Computed values

orthorhombic TaWMo2Se8 (#44), vanadium substitutional on molybdenum, 1 in 4; HSE06+D3(BJ) (remark: doubtful: the cells may differ in a second way, such as a distortion that only some of them made, so their differences needn't come from the stated change); electronic DOS in a window of about ±0.4 eV centered on the Fermi energy 0.275 states/eV per atom
Cs6OTe2 (P-3), I substituting for Te, 1 in 6; SCAN (remark: doubtful: the moment doesn't fit the electron count, so bands are partly filled on this k-mesh); cell spin magnetic moment 0.750 Bohr magnetons; maximum site-projected spin moment 0.007 Bohr magnetons